First-principles data

* Mg3Cd3Zn6Se8S4 [Cm]: PBE mean electron effective mass 0.13 electron masses
* CdPTe3 [R-3], 2D form, 1 layer: rev-vdW-DF2 mean electron effective mass 0.12 electron masses
* MoW2S6 [Cm], 2D form, 2 layers: SCAN mean electron effective mass 0.35 electron masses
* Ca2Cd2SbAsI2 [Fmm2]: MS2 mean electron effective mass 0.22 electron masses
* Ba4Zr2HfPbO12 [I4/mmm]: PBEsol (remark: doubtful) mean electron effective mass 0.49 electron masses
* ordered Hf0.8Zr0.2S2 [C2/m]: LDA (remark: doubtful) mean electron effective mass 0.54 electron masses
* ordered Sc0.6In0.4N [C2/m]: PBEsol mean electron effective mass 0.52 electron masses
* NiO8ICl [R3], 2D form, 2 layers: r2SCAN mean electron effective mass 0.67 electron masses
* ordered ZnTe0.75Se0.25 [Amm2]: LDA mean electron effective mass 0.10 electron masses
* Ba2SrHfTi2O9 [Cmmm]: PBEsol mean electron effective mass 0.63 electron masses
* MgTe [F-43m]: WC mean electron effective mass 0.16 electron masses
* Cs2InBiBrCl5 [I4mm]: PBE mean electron effective mass 0.29 electron masses
* Mg3CdHg2Zn2Te8 [C2]: PBEsol+D3(BJ) mean electron effective mass 0.10 electron masses
* ScSbSe2Te [R3m]: LDA mean electron effective mass 0.52 electron masses
* β-quartz GeO2 [P6_222]: rSCAN mean electron effective mass 0.39 electron masses
* SnGeSi22 [P1]: RPBE mean electron effective mass 0.29 electron masses